According to r2SCAN, γ-MgH₂ (space group Pbcn) has a distance between the nearest magnesium and hydrogen atoms of 1.91 Å.
At the r2SCAN level, YSc₅Al₆ intermetallic (space group Immm) shows an Y 4d electron count per atom (filled states) of 2.5, an occupied Y 4d band centre relative to EF of -2.30 eV, a Sc 3d electron count per atom (filled states) of 2.0, an occupied Sc 3d band centre relative to EF of -1.88 eV, an Al 3p electron count per atom (filled states) of 2.3 and an occupied Al 3p band centre relative to EF of -2.68 eV.
According to r2SCAN, ordered Mg₀.₅Cd₀.₅S (space group C2/m) has an average electron effective mass of 0.32 m_0.
According to r2SCAN+rVV10, the vanadium telluride VTe₂ (space group C2/m) has an elastic stiffness C46 of 6.3 GPa.